Calculations on ordered In0.75Ga0.25N (R-3m) with HSE06 yield a calculated Eg^dir of 1.401 eV.
Calculations on a (110)-oriented surface of half-Heusler PtLuSb (11.4-Å-thick slab) with HSE06 yield a calculated Eg^dir of 0.230 eV.
Calculations on a (010)-oriented surface of BiSnSe3 (P21/m) (4.0-Å-thick slab) with HSE06 yield a calculated Eg^dir of 0.273 eV.
With PBEsol, we obtain for a (11-20)-oriented surface of Al2InB2As5 (R3m) (5.7-Å-thick slab) a calculated Eg^dir of 0.464 eV.
Calculations on RbSiH3 (P21/m) with HSE06 yield a calculated Eg^dir of 3.085 eV.
Calculations on a (001) film of BaCaSn (about 10 Å thick) with PBEsol yield a calculated Eg^dir of 0.296 eV.
With HSE06, we obtain for a (10-10)-oriented surface of V2TiBaO8 (P-3m1) (4.8-Å-thick slab) a calculated Eg^dir of 1.115 eV.
With HSE06, we obtain for a (010)-oriented surface of AgFrS (Cmcm) (13.7-Å-thick slab) a calculated Eg^dir of 2.212 eV.